Calculated properties

Fe$_6$LiGe$_6$(20$\bar{2}$1) (P6/mmm) / DFT (r2SCAN) / surface energy: 1.5 J m⁻²
Ga2Ti5N3 (R-3m), (01-12) surface / DFT (r2SCAN) / surface energy: 1.7 J m⁻²
Sn$_2$CuBa(100) (Cmcm) / DFT (r2SCAN) / surface energy: 0.7 J m⁻²
BaSr2AlO4F (I4/mcm), (101) surface / DFT (r2SCAN) / surface energy: 1.0 J m⁻²
Ho(TeO3)Cl (Pnma), (100) surface / r2SCAN+rVV10 / surface energy: 0.8 J m⁻²
neodymium ferrite perovskite(121) / r2SCAN+U / surface energy: 1.3 J m⁻²
double perovskite ScBa$_2$SbO$_6$(110) / DFT (r2SCAN) / surface energy: 1.5 J m⁻²
C$_4$S$_2$F$_{12}$(10$\bar{1}$) (P2$_1$/c) / r2SCAN+D4 / surface energy: 0.1 J m⁻²
Ti2InC (P63/mmc), (0001) surface / DFT (r2SCAN) / surface energy: 1.9 J m⁻²
Ag$_2$O$_3$ (silver sesquioxide) (Fdd2), (111) face / DFT (r2SCAN) / surface energy: 0.8 J m⁻²
CuMgP(110) (F$\bar{4}$3m) / DFT (r2SCAN) (remark: perhaps lowered by a distortion) / surface energy: 0.8 J m⁻²
ordered Sr0.5Ca0.5CO3 (Pmc21), (001) surface / r2SCAN+rVV10 / surface energy: 0.7 J m⁻²